Formula; Functional; Remark; Reaction energy (each species adsorbed separately) [eV]
decomposition of surface-bound cyclo[C(C(C)(CH))CHCHC(CH2)CHCH] to adsorbed cyclo[C(C(C)2)CHCHC(CH2)CHCH] and adsorbed H over Ru(0001); rev-vdW-DF2; not checked against measurements; -0.11